DFT results

1. Hf segregated at the Σ9 (221)[11̄0] symmetric tilt grain boundary in bcc Mo, one impurity atom per 0.89 nm²: PBEsol (remark: only its sign in r2SCAN was checked against measurements) free-surface minus interface segregation energy per solute atom (Rice-Wang, negative = embrittling), with the most stable site on either fracture surface 0.35 eV